DFT results

DFT (PBEsol) run on cubic gadolinium hexaboride in No. 221 finished: min. optical phonon freq. at Γ (imag. as negative) = 129.3 cm⁻¹
DFT (PBEsol) run on hexagonal Ta4Co3 in No. 191 finished: single-crystal elastic constant C33 = 493.9 GPa, single-crystal elastic constant C44 = 92.28 GPa, νH = 0.273, longitudinal sound velocity vl (polycrystalline) = 5.288 km/s, shear sound speed (polycrystalline) = 2.956 km/s, Debye temperature ΘD from the average sound velocity = 404.9 K
r2SCAN+rVV10 run on monoclinic HgIn2Se2Te2 in No. 5 finished: CBM effective mass = 0.10 m_0
r2SCAN meta-GGA run on rhombohedral BaAl2SnO6 in No. 148 finished: CBM effective mass = 0.47 m_0
PET-MAD-S 1.6 (machine-learned potential) run on tetragonal FrNa2AsSe4 in No. 121 finished: min. optical phonon freq. at Γ (imag. as negative) = 28.69 cm⁻¹
PET-OMat-S (machine-learned potential) run on hexagonal NiSn in No. 194 (remark: without LO-TO splitting) finished: highest-frequency Γ mode without LO–TO splitting = 250 cm⁻¹
vdW-DF-cx run on trigonal Li3H2F in No. 164 finished: enthalpy of formation = -1.36 eV per atom
r2SCAN+SOC run on tetragonal Y2ZrP3 in No. 139 finished: volume per atom = 21.2 Å3/atom
optPBE-vdW run on rhombohedral Hf2V3Co in No. 166 finished: volume per atom = 15.7 Å3/atom
GAM run on wurtzite gallium mononitride, (10-10) biaxial strain, ε = +2% finished: min. optical phonon freq. at Γ (imag. as negative) = 133.9 cm⁻¹, average electronic part of the relative permittivity = 6.181, direction-averaged n(0) = 2.486; vs experimental value: unstrained GaN (wurtzite, P63mc): electronic permittivity 5.35 (high-frequency), refractive index 2.5 (298 K, near band gap energy)
r2SCAN meta-GGA run on rhombohedral Hg4Se3Te in No. 160, (11-20) biaxial strain, ε = +1.2% finished: E_strained − E_unstrained = 1.853 meV atom⁻¹, mean biaxial stress (tension positive) = 0.807 GPa
revTPSS run on trigonal TaWSi2C4 in No. 156 finished: enthalpy of formation = 0.10 eV per atom
DFT (PBEsol) run on hexagonal SrPt3Ga2 in No. 191 finished: volume per atom = 18.1 Å3/atom
PET-OMAD-S (machine-learned potential) run on orthorhombic V5Ru in No. 65, under biaxial strain of +1.5% in the (100) plane, other dimensions fixed finished: E_strained − E_unstrained = 7.747 meV atom⁻¹, mean biaxial stress (tension positive) = 6.243 GPa
DFT (PBEsol) run on In2S2Se in Cc finished: CBM effective mass = 0.15 m_0
MACE-MPA-0 (machine-learned potential) run on MgTlO6Br in P312 (remark: without LO-TO splitting) finished: highest-frequency Γ mode without LO–TO splitting = 547 cm⁻¹